Ca2Fe4B4ON in Cmmm by HSE06 (remark: doubtful) -> heat of formation -0.5 eV atom⁻¹
cubic ZrCuPdAl in F-43m by PBEsol -> heat of formation -0.6 eV atom⁻¹